With r²SCAN, we obtain for TiSi₂O₆ [C2/c] an electron Frohlich coupling of 7.66 and a mean longitudinal polar phonon of 96 meV.
Calculations on BaNp(PO4)2 [C2/c] with r2SCAN and HSE06 yield a strongest infrared line of 975 cm-1, a strongest infrared line's intensity of 2096 km/mol, a total infrared intensity of 9449 km/mol and a highest polar longitudinal frequency of 1147 cm-1.